DFT results

HISS gives a V_N-Si_Al pair in aluminum nitride (M_tot = 1 μ_B at q = +1, M_tot = 0 μ_B at q = 0) a mass-weighted displacement ΔQ between the charge states (+1/0) of 1.40 amu^½ Å and a largest displacement of an atom between the charge states (+1/0) of 0.12 Å. DD-r2SCAN gives an Au_Hf center in ordered Hf0.5Zr0.5O2 (space group Pc, monoclinic) (M_tot = 0 μ_B at q = +1, M_tot = 1 μ_B at q = 0) a mass-weighted displacement ΔQ between the charge states (+1/0) of 4.39 amu^½ Å and a largest displacement of an atom between the charge states (+1/0) of 0.52 Å. HSE06 predicts that the carbon interstitial (C_i) in the vicinity of the SiO2–4H-SiC(1-100) interface (in amorphous SiO2, 1.0 Å from interface 2, coordinated by 1 C and 3 Si in charge state +2 and by 1 C and 2 Si in charge state -2) (remark: one site in one model; one charge is only metastable; includes a wider rearrangement of the stack; the defect moves or rebonds away from this site; not converged with the cell's size; its depth differs with its charge; this method missed its lab check; includes rebonding) has a mass-weighted displacement ΔQ between the charge states (0/-2) of 16.5 amu^½ Å. DD-r2SCAN predicts that a Sc_Si center in disilicon dinitride oxide (space group Cmc21, orthorhombic) (M_tot = 1 μ_B at q = 0, M_tot = 0 μ_B at q = -1) has a mass-weighted displacement ΔQ between the charge states (0/-1) of 2.07 amu^½ Å and a largest displacement of an atom between the charge states (0/-1) of 0.23 Å. HSE06 predicts that a Zr_Si-Zr_Si pair in quartz (silicon dioxide) (space group P3221, trigonal) (spin-polarized, total moment 0 μB at charge state 0 and 1 μB at charge state -1, not the lowest-energy structure but a metastable one at charge state 0) (remark: the same atoms are lower as another defect; the pair isn't bound at some charges) has a mass-weighted displacement ΔQ between the charge states (0/-1) of 4.82 amu^½ Å and a largest displacement of an atom between the charge states (0/-1) of 0.52 Å. HISS predicts that Mg on Zn's site next to a vacancy of O in wurtzite ZnO (space group P63mc) (net spin 1 μB at charge +1 and 0 μB at charge 0) (remark: one charge is never the lowest (negative U); the pair isn't bound at some charges) has a mass-weighted displacement ΔQ between the charge states (+1/0) of 5.21 amu^½ Å and a largest displacement of an atom between the charge states (+1/0) of 0.34 Å. HSE06 gives N on O's site near the interface of amorphous Al2O3 on amorphous InGa3Zn2O8 (5.2 Å into the amorphous Al2O3 from interface 1, at a site bonded to 4 Al) (remark: one site in one model; not converged with the cell's size; this method missed its lab check; includes rebonding) a mass-weighted displacement ΔQ between the charge states (+1/0) of 6.9 amu^½ Å. DD-r2SCAN gives a H_i-Ta_Hf pair in monoclinic hafnia (space group P21/c, monoclinic) (spin-polarized, total moment 1 μB at charge state -1 and 2 μB at charge state -2, not the lowest-energy structure but a metastable one at charge state -1) (remark: the pair isn't bound at some charges) a mass-weighted displacement ΔQ between the charge states (-1/-2) of 1.79 amu^½ Å and a largest displacement of an atom between the charge states (-1/-2) of 0.15 Å. DD-r2SCAN gives Sb on Ga's site in CuAu-I ordered InGaAs2 (space group P-4m2) (net spin 0 μB at charge +2 and 1 μB at charge +1) a mass-weighted displacement ΔQ between the charge states (+2/+1) of 2.58 amu^½ Å and a largest displacement of an atom between the charge states (+2/+1) of 0.13 Å. HSE06 gives a F_O center in cubic scandia (space group Ia-3, cubic) (M_tot = 1 μ_B at q = 0, M_tot = 0 μ_B at q = -1) a mass-weighted displacement ΔQ between the charge states (0/-1) of 1.84 amu^½ Å and a largest displacement of an atom between the charge states (0/-1) of 0.13 Å. HSE06 gives O-vacancy defect near the interface between SiO2 and Ge(001) (z = 5.3 Å into a-SiO2 (z = 0 at interface 2), bonding neighbors: 2 Si) (remark: one site in one model; one charge is only metastable; this method missed its lab check) a mass-weighted displacement ΔQ between the charge states (+2/+1) of 3.9 amu^½ Å. DD-r2SCAN gives an Au_Ge center in rutile germania (space group P42/mnm, tetragonal) (M_tot = 1 μ_B at q = 0, M_tot = 2 μ_B at q = -1) a mass-weighted displacement ΔQ between the charge states (0/-1) of 1.28 amu^½ Å and a largest displacement of an atom between the charge states (0/-1) of 0.11 Å. HSE06 predicts that interstitial H near the interface of Al2O3 on cation-terminated In0.5Ga0.5As(001) (4.3 Å into the In0.5Ga0.5As from interface 1, the upper cation-terminated (001) face of In0.5Ga0.5As against Al2O3, bonded to 1 As at charge +1, bonded to 1 Ga at charge -1) (remark: one site in one model; one charge is only metastable; its depth differs with its charge; this method missed its lab check; includes rebonding) has a mass-weighted displacement ΔQ between the charge states (+1/-1) of 12.2 amu^½ Å. r²SCAN predicts that a N_i center in baddeleyite (zirconium dioxide) (spin-polarized, total moment 1 μB at charge state +4 and 0 μB at charge state +3, not the lowest-energy structure but a metastable one at charge state +3) (remark: one charge is never the lowest (negative U)) has a mass-weighted displacement ΔQ between the charge states (+4/+3) of 2.13 amu^½ Å and a largest displacement of an atom between the charge states (+4/+3) of 0.25 Å. DD-r2SCAN gives a Co_Mg center in magnesia (M_tot = 3 μ_B at q = 0, M_tot = 2 μ_B at q = -1) a mass-weighted displacement ΔQ between the charge states (0/-1) of 1.15 amu^½ Å and a largest displacement of an atom between the charge states (0/-1) of 0.09 Å. HSE06 predicts that In on Hf's site near the interface of amorphous HfO2 on amorphous In3GaZn2O8 (2.1 Å into the amorphous HfO2 from interface 1, at a site bonded to 8 O) (remark: one site in one model; a metastable level; involves a charge at which the stack's own anions bond to each other; this method missed its lab check; includes rebonding) has a mass-weighted displacement ΔQ between the charge states (+1/0) of 11.6 amu^½ Å. r²SCAN gives C on S's site in 2H-MoS2 (space group P63/mmc) (net spin 0 μB at charge 0 and 1 μB at charge -1) a mass-weighted displacement ΔQ between the charge states (0/-1) of 0.77 amu^½ Å and a largest displacement of an atom between the charge states (0/-1) of 0.12 Å. HSE06 predicts that V_O near the interfaces of a Hf0.5Zr0.5O2/SiO2 bilayer on Si(001) (amorphous Hf0.5Zr0.5O2 side of the first SiO2/Hf0.5Zr0.5O2 boundary, interface 2, depth 1.7 Å, site coordinated to 3 Hf) (remark: one site in one model; not converged with the cell's size; a lower structure may be missing; this method missed its lab check; includes rebonding) has a mass-weighted displacement ΔQ between the charge states (+2/0) of 12.6 amu^½ Å. DD-r2SCAN predicts that a V_N-O_N pair in β-silicon nitride (space group P63/m, hexagonal) (at N sites with 3 Si neighbors (average 1.73 Å) and 3 Si neighbors (average 1.74 Å), spin moment 0 μB in the 0 charge state and 1 μB in the -1 charge state, with the 0 charge state in a metastable structure) has a mass-weighted displacement ΔQ between the charge states (0/-1) of 2.94 amu^½ Å and a largest displacement of an atom between the charge states (0/-1) of 0.46 Å. HSE06 predicts that H interstitial close to the Ge(001)/Al2O3 interface (5.8 Å into the amorphous Al2O3 from interface 2, the lower (001) face of Ge against Al2O3, bonded to 1 O at charge +1, bonded to 2 Al at charge -1) (remark: one site in one model; one charge is only metastable; includes a wider rearrangement of the stack; its depth differs with its charge; this method missed its lab check; includes rebonding) has a mass-weighted displacement ΔQ between the charge states (+1/-1) of 16.1 amu^½ Å. r²SCAN predicts that a C_Ge-Bi_Ge pair in germanium (M_tot = 0 μ_B at q = +1, M_tot = 1 μ_B at q = 0) has a mass-weighted displacement ΔQ between the charge states (+1/0) of 2.80 amu^½ Å and a largest displacement of an atom between the charge states (+1/0) of 0.27 Å. HSE06+D3(BJ) predicts that near-interface H interstitial in the h-BN/ML WSe2 heterostructure (ML WSe2, d = 0.5 Å from interface 2, coordinated by 1 N for q = +1 and by 1 B for q = -1) (remark: one site in one model; includes a wider rearrangement of the stack; not converged with the cell's size; this method missed its lab check; includes rebonding) has a mass-weighted displacement ΔQ between the charge states (+1/-1) of 3.8 amu^½ Å. DD-r2SCAN gives a V_Ga-Be_Ga pair in gallium(III) nitride (M_tot = 2 μ_B at q = 0, M_tot = 3 μ_B at q = -1) (remark: the same atoms are lower as another defect; may be a broken-symmetry spin state; the spin is unsure) a mass-weighted displacement ΔQ between the charge states (0/-1) of 1.89 amu^½ Å and a largest displacement of an atom between the charge states (0/-1) of 0.18 Å. HSE06 gives a Co_Si center in 3C-silicon carbide (space group F-43m, cubic) (spin-polarized, total moment 1 μB at charge state 0 and 2 μB at charge state -1, not the lowest-energy structure but a metastable one at charge state -1) a mass-weighted displacement ΔQ between the charge states (0/-1) of 0.78 amu^½ Å and a largest displacement of an atom between the charge states (0/-1) of 0.09 Å.